Computed values

GGA-PBEsol run on N vacancy in TiN(111)/m-HfO2(001)/TiN(111), in the electrode, 3.5 Å from interface 1, coordinated by 6 Ti, 6.3×10¹³ cm⁻² (remark: one site in one model; not checked against measurements) finished: E_f at the electrode's EF (N2 molecule reference) = 2.99 eV